Computed values

Crystal; Symmetry; System; Method; Remark; Lowest resonant phonon-scattering frequency (sharp or broad, from the scattering phase shifts) [THz]
rutile GeO2; P42/mnm; vacancy on Ge's site, charge -4; r²SCAN + T-matrix; "not checked against measurements; the defect's scattering is probably a little low; a charged defect's resonance can depend on the cell's size; the change in the bonds probably reaches beyond the atoms calculated; a lower structure may have been missed; this charge state may not be the stable one"; 4.6
cubic GaP; -; F interstitial (F_i), charge state -1; PBEsol (partly with r²SCAN force constants) + T-matrix; "not checked against measurements; the defect's scattering is probably a little low; a charged defect's resonance can depend on the cell's size"; 2.3
diamond (C); -; substitutional Na (NaC), q = +1, spin state 2S = 2; PBEsol (partly with r²SCAN force constants) + T-matrix; "not checked against measurements; leaves out scattering by the defect's spin or reorientation; rough, as its spin state depends on the k-points; sensitive to a small gap between the defect's levels"; 5.3
2H-AlN; -; Ta interstitial (Ta_i), charge state +5; r²SCAN + T-matrix; "not checked against measurements; the defect's scattering is probably a little low; a charged defect's resonance can depend on the cell's size"; 2.7
alpha-Ga2O3; R-3c; As on Ga's site, neutral; PBEsol (partly with r²SCAN force constants) + T-matrix; not checked against measurements; 3.3
zinc-blende AlP; -; H-for-P substitution (HP), charge state 0, optimized geometry with off-center H, similar to an interstitial-vacancy complex; HSE06 (partly with r²SCAN force constants) + T-matrix; not checked against measurements; 2.8
periclase (MgO); -; Bi-for-Mg substitution (BiMg), charge state +3; r²SCAN + T-matrix; "not checked against measurements; the defect's scattering is probably a little low; a charged defect's resonance can depend on the cell's size"; 3.9
B4 ZnO; -; Cu interstitial (Cu_i), charge state +1; HSE06 (partly with r²SCAN force constants) + T-matrix; "not checked against measurements; the defect's scattering is probably a little low; a charged defect's resonance can depend on the cell's size"; 2.0
ZnInGaO4; R3m; Mg interstitial (Mg_i), ordered cell, defect charge +2; PBEsol (partly with r²SCAN force constants) + T-matrix; "not checked against measurements; the defect's scattering is probably a little low; a charged defect's resonance can depend on the cell's size; the real, disordered material conducts heat much less well"; 2.5
zinc-blende ZnTe; -; P-for-Te substitution (PTe), charge state -1; r²SCAN + T-matrix; "not checked against measurements; the defect's scattering is probably a little low; a charged defect's resonance can depend on the cell's size"; 2.5
zinc-blende Ge0.5Si0.5; -; Ni interstitial (Ni_i), ordered cell, neutral defect; PBEsol (partly with r²SCAN force constants) + T-matrix; "not checked against measurements; the real, disordered material conducts heat much less well; rough, as an atom is too loosely held to be harmonic"; 1.6
zinc-blende BAs; -; Cr interstitial (Cr_i), neutral charge state; HSE06 (partly with r²SCAN force constants) + T-matrix; "not checked against measurements; from a small supercell, whose images affect the defect strongly"; 8.0
monoclinic ZrO2; P21/c; Fe on Zr's site, charge -1, 5 unpaired electrons; HSE06 (partly with r²SCAN force constants) + T-matrix; "not checked against measurements; the defect's scattering is probably a little low; a charged defect's resonance can depend on the cell's size; leaves out scattering by the defect's spin or reorientation; the host's anharmonic force constants fit less well than usual"; 2.9
zinc-blende BP; -; In-for-B substitution (InB), neutral charge state; r²SCAN + T-matrix; not checked against measurements; 3.5
wurtzite GaN; P63mc; Er on Ga's site, neutral; PBEsol (partly with r²SCAN force constants) + T-matrix; "not checked against measurements; from a small supercell, whose images affect the defect strongly"; 2.5
sapphire (Al2O3); -; Hf-for-Al substitution (HfAl), charge state -1; PBEsol (partly with r²SCAN force constants) + T-matrix; "not checked against measurements; the defect's scattering is probably a little low; a charged defect's resonance can depend on the cell's size"; 3.2
bixbyite In2O3; Ia-3; Ge on In's site, S6-symmetric In site, charge +1; HSE06 (partly with r²SCAN force constants) + T-matrix; "not checked against measurements; the defect's scattering is probably a little low; a charged defect's resonance can depend on the cell's size"; 4.0
Ge-I; -; substitutional Pt (PtGe), neutral charge state; r²SCAN + T-matrix; "not checked against measurements; rough, as its electronic state depends on the k-points"; 0.77
4H-SiC; -; Mn-for-Si substitution (MnSi), 4H structure, k site of the Si sublattice, defect charge +1, 2 unpaired spins; HSE06 (partly with r²SCAN force constants) + T-matrix; "not checked against measurements; the defect's scattering is probably a little low; a charged defect's resonance can depend on the cell's size; leaves out scattering by the defect's spin or reorientation; from a small supercell, whose images affect the defect strongly"; 6.3
c-BN; -; Fe-for-B substitution (FeB), charge state +1; PBEsol (partly with r²SCAN force constants) + T-matrix; "not checked against measurements; the defect's scattering is probably a little low; a charged defect's resonance can depend on the cell's size; from a small supercell, whose images affect the defect strongly"; 7.6
zinc-blende AlAs; -; C-for-As substitution (CAs), charge state -1; PBEsol (partly with r²SCAN force constants) + T-matrix; "not checked against measurements; the defect's scattering is probably a little low; a charged defect's resonance can depend on the cell's size"; 4.2
diamond cubic Si; -; substitutional I (ISi), charge state +1; r²SCAN + T-matrix; "not checked against measurements; rough, as its electronic state depends on the k-points"; 2.1
zinc-blende GaAs; F-43m; Ti interstitial (Ti_i), q = +1, spin state 2S = 3; r²SCAN + T-matrix; "not checked against measurements; the defect's scattering is probably a little low; a charged defect's resonance can depend on the cell's size; leaves out scattering by the defect's spin or reorientation"; 3.6
monoclinic HfO2; -; F interstitial (F_i), charge state -1; HSE06 (partly with r²SCAN force constants) + T-matrix; "not checked against measurements; the defect's scattering is probably a little low; a charged defect's resonance can depend on the cell's size; the host's anharmonic force constants fit less well than usual"; 4.8